Calculated properties

W3NbGeSi7 (I4mm) | PET-OMAD-S (machine-learned potential) | volume per atom: 14 A^3/atom
Mo3ReS5Se3 (Pm) | PBE+D3(BJ) | formation energy per atom: -0.7 eV/atom
cubic Laves phase CaPd2, 6 GPa | r2SCAN | frequency of the lowest Γ-point optical mode (negative values denote imaginary frequencies): 65.78 cm⁻¹
InGaAsBi (Pmm2) | PBEsol (remark: doubtful) | density of states N(E) averaged over approximately E_F ± 0.2 eV: 0.083 states/eV per atom